Simulation summary

- an isolated pair of neutral Ne and Cd atoms, lowest electronic state found, relative to the separate atoms: scalar-relativistic r2SCAN (remark: not checked against measurements) interaction energy ΔE_int at 3 Å 0.044 eV
- isolated system of two neutral phosphorus atoms, lowest-lying state found, measured from the free-atom dissociation limit: scalar-relativistic PBE0 (remark: not checked against measurements) interaction energy ΔE_int at 1.5 Å 0.409 eV, interaction energy ΔE_int at 1.6 Å -2.437 eV, interaction energy ΔE_int at 1.8 Å -4.691 eV
- Kr–Os pair (neutral atoms, isolated), lowest-lying state found, measured from the free-atom dissociation limit: scalar-relativistic PBE0 (remark: not checked against measurements; lacks spin-orbit coupling, which matters here) interaction energy ΔE_int at 1.8 Å 7.317 eV, interaction energy ΔE_int at 2 Å 3.262 eV, interaction energy ΔE_int at 2.2 Å 1.727 eV, interaction energy ΔE_int at 2.4 Å 0.855 eV, interaction energy ΔE_int at 2.6 Å 0.456 eV, interaction energy ΔE_int at 2.8 Å 0.263 eV
- Ne–Fe pair (neutral atoms, isolated), lowest-lying state found, measured from the free-atom dissociation limit: scalar-relativistic PBE0 (remark: not checked against measurements) interaction energy ΔE_int at 1 Å 43.89 eV, interaction energy ΔE_int at 1.1 Å 27.74 eV, interaction energy ΔE_int at 1.2 Å 17.68 eV, interaction energy ΔE_int at 1.3 Å 11.14 eV, interaction energy ΔE_int at 1.4 Å 6.960 eV, interaction energy ΔE_int at 1.5 Å 4.427 eV
- an isolated pair of neutral Ti and In atoms, lowest electronic state found, relative to the separate atoms: scalar-relativistic PBE0 (remark: not checked against measurements) interaction energy ΔE_int at 0.6 Å 1025.4 eV, interaction energy ΔE_int at 0.7 Å 585.5 eV, interaction energy ΔE_int at 0.8 Å 354.2 eV, interaction energy ΔE_int at 0.9 Å 225.7 eV, interaction energy ΔE_int at 1 Å 149.0 eV, interaction energy ΔE_int at 1.1 Å 100.1 eV
- Se–Sb pair (neutral atoms, isolated), lowest-lying state found, measured from the free-atom dissociation limit: scalar-relativistic Hartree-Fock (remark: not checked against measurements) interaction energy ΔE_int at 2.2 Å -0.471 eV
- Ca–Cu pair (neutral atoms, isolated), lowest-lying state found, measured from the free-atom dissociation limit: scalar-relativistic ωB97M-V (remark: not checked against measurements) interaction energy ΔE_int at 0.2 Å 10788.3 eV, interaction energy ΔE_int at 0.25 Å 6604.2 eV, interaction energy ΔE_int at 0.3 Å 4239.7 eV, interaction energy ΔE_int at 0.35 Å 2862.2 eV, interaction energy ΔE_int at 0.4 Å 2026.0 eV, interaction energy ΔE_int at 0.45 Å 1482.7 eV
- Tc–Tl pair (neutral atoms, isolated), lowest-lying state found, measured from the free-atom dissociation limit: scalar-relativistic r2SCAN (remark: not checked against measurements) interaction energy ΔE_int at 0.4 Å 7902.1 eV, interaction energy ΔE_int at 0.45 Å 5511.0 eV, interaction energy ΔE_int at 0.5 Å 3946.8 eV, interaction energy ΔE_int at 0.6 Å 2176.8 eV, interaction energy ΔE_int at 0.7 Å 1265.4 eV, interaction energy ΔE_int at 0.8 Å 748.1 eV
- N–Mo pair (neutral atoms, isolated), lowest-lying state found, measured from the free-atom dissociation limit: scalar-relativistic LDA (remark: not checked against measurements) interaction energy ΔE_int at 1 Å 29.13 eV, interaction energy ΔE_int at 1.1 Å 12.77 eV, interaction energy ΔE_int at 1.2 Å 3.242 eV, interaction energy ΔE_int at 1.3 Å -2.287 eV, interaction energy ΔE_int at 1.4 Å -5.342 eV, interaction energy ΔE_int at 1.5 Å -6.813 eV
- an isolated pair of neutral Kr and Sr atoms, lowest electronic state found, relative to the separate atoms: scalar-relativistic ωB97M-V (remark: not checked against measurements) interaction energy ΔE_int at 3.5 Å 0.131 eV, interaction energy ΔE_int at 3.75 Å 0.065 eV, interaction energy ΔE_int at 4 Å 0.025 eV
- Ga–Cd pair (neutral atoms, isolated), lowest-lying state found, measured from the free-atom dissociation limit: scalar-relativistic Hartree-Fock (remark: not checked against measurements) interaction energy ΔE_int at 2.2 Å 1.569 eV, interaction energy ΔE_int at 2.4 Å 0.753 eV, interaction energy ΔE_int at 2.6 Å 0.363 eV
- Ni–Cs pair (neutral atoms, isolated), lowest-lying state found, measured from the free-atom dissociation limit: scalar-relativistic CCSD(T) (remark: not checked against measurements) interaction energy ΔE_int at 0.45 Å 3114.1 eV, interaction energy ΔE_int at 0.6 Å 1213.8 eV, interaction energy ΔE_int at 0.7 Å 716.0 eV, interaction energy ΔE_int at 0.8 Å 430.7 eV, interaction energy ΔE_int at 0.9 Å 258.3 eV, interaction energy ΔE_int at 1 Å 156.3 eV
- an isolated pair of neutral Ar and Cr atoms, lowest electronic state found, relative to the separate atoms: scalar-relativistic PBE0 (remark: not checked against measurements) interaction energy ΔE_int at 3 Å 0.107 eV
- In–I pair (neutral atoms, isolated), lowest-lying state found, measured from the free-atom dissociation limit: scalar-relativistic r2SCAN (remark: not checked against measurements) interaction energy ΔE_int at 1.4 Å 54.42 eV, interaction energy ΔE_int at 1.5 Å 36.24 eV, interaction energy ΔE_int at 1.6 Å 23.88 eV, interaction energy ΔE_int at 1.8 Å 9.328 eV, interaction energy ΔE_int at 2 Å 2.143 eV, interaction energy ΔE_int at 2.2 Å -1.358 eV
- an isolated pair of neutral Se and Os atoms, lowest electronic state found, relative to the separate atoms: scalar-relativistic MP2 (remark: not checked against measurements; lacks spin-orbit coupling, which matters here) interaction energy ΔE_int at 1.1 Å 126.9 eV, interaction energy ΔE_int at 1.2 Å 78.03 eV, interaction energy ΔE_int at 1.3 Å 47.17 eV, interaction energy ΔE_int at 1.4 Å 27.58 eV, interaction energy ΔE_int at 1.5 Å 15.10 eV, interaction energy ΔE_int at 1.6 Å 7.208 eV
- K–W pair (neutral atoms, isolated), lowest-lying state found, measured from the free-atom dissociation limit: scalar-relativistic r2SCAN (remark: not checked against measurements; lacks spin-orbit coupling, which matters here) interaction energy ΔE_int at 1 Å 143.9 eV, interaction energy ΔE_int at 1.1 Å 93.48 eV, interaction energy ΔE_int at 1.2 Å 61.66 eV, interaction energy ΔE_int at 1.3 Å 41.21 eV, interaction energy ΔE_int at 1.4 Å 27.78 eV, interaction energy ΔE_int at 1.5 Å 18.88 eV
- an isolated pair of neutral O and Kr atoms, lowest electronic state found, relative to the separate atoms: scalar-relativistic Hartree-Fock (remark: not checked against measurements) interaction energy ΔE_int at 2.8 Å 0.149 eV
- Sr–Pt pair (neutral atoms, isolated), lowest-lying state found, measured from the free-atom dissociation limit: scalar-relativistic LDA (remark: not checked against measurements; lacks spin-orbit coupling, which matters here) interaction energy ΔE_int at 1.1 Å 143.8 eV, interaction energy ΔE_int at 1.2 Å 88.76 eV, interaction energy ΔE_int at 1.3 Å 54.32 eV, interaction energy ΔE_int at 1.4 Å 32.41 eV, interaction energy ΔE_int at 1.5 Å 18.40 eV, interaction energy ΔE_int at 1.6 Å 9.440 eV
- C–Cu pair (neutral atoms, isolated), lowest-lying state found, measured from the free-atom dissociation limit: scalar-relativistic ωB97M-V (remark: not checked against measurements) interaction energy ΔE_int at 0.125 Å 8462.9 eV, interaction energy ΔE_int at 0.15 Å 6129.2 eV, interaction energy ΔE_int at 0.2 Å 3475.9 eV, interaction energy ΔE_int at 0.25 Å 2138.7 eV, interaction energy ΔE_int at 0.3 Å 1410.4 eV, interaction energy ΔE_int at 0.35 Å 981.7 eV
- an isolated pair of neutral Si and Pb atoms, lowest electronic state found, relative to the separate atoms: scalar-relativistic PBE0 (remark: not checked against measurements) interaction energy ΔE_int at 0.25 Å 10673.5 eV, interaction energy ΔE_int at 0.3 Å 6860.7 eV, interaction energy ΔE_int at 0.35 Å 4638.0 eV, interaction energy ΔE_int at 0.4 Å 3242.6 eV, interaction energy ΔE_int at 0.45 Å 2315.1 eV, interaction energy ΔE_int at 0.5 Å 1686.9 eV
- Te–Ta pair (neutral atoms, isolated), lowest-lying state found, measured from the free-atom dissociation limit: scalar-relativistic MP2 (remark: not checked against measurements; lacks spin-orbit coupling, which matters here) interaction energy ΔE_int at 1.8 Å 6.526 eV, interaction energy ΔE_int at 2 Å -0.633 eV, interaction energy ΔE_int at 2.2 Å -3.340 eV
- Hg–Bi pair (neutral atoms, isolated), lowest-lying state found, measured from the free-atom dissociation limit: scalar-relativistic ωB97M-V (remark: not checked against measurements) interaction energy ΔE_int at 1 Å 430.2 eV, interaction energy ΔE_int at 1.1 Å 276.9 eV
- B–Ca pair (neutral atoms, isolated), lowest-lying state found, measured from the free-atom dissociation limit: scalar-relativistic LDA (remark: not checked against measurements) interaction energy ΔE_int at 0.35 Å 698.7 eV, interaction energy ΔE_int at 0.4 Å 501.4 eV, interaction energy ΔE_int at 0.45 Å 372.9 eV, interaction energy ΔE_int at 0.5 Å 286.3 eV, interaction energy ΔE_int at 0.6 Å 177.9 eV, interaction energy ΔE_int at 0.7 Å 109.6 eV
- an isolated pair of neutral Li and Cr atoms, lowest electronic state found, relative to the separate atoms: scalar-relativistic r2SCAN (remark: not checked against measurements) interaction energy ΔE_int at 1.3 Å 5.940 eV, interaction energy ΔE_int at 1.4 Å 4.198 eV, interaction energy ΔE_int at 1.5 Å 2.957 eV, interaction energy ΔE_int at 1.6 Å 2.030 eV, interaction energy ΔE_int at 1.8 Å 0.767 eV, interaction energy ΔE_int at 2 Å 0.015 eV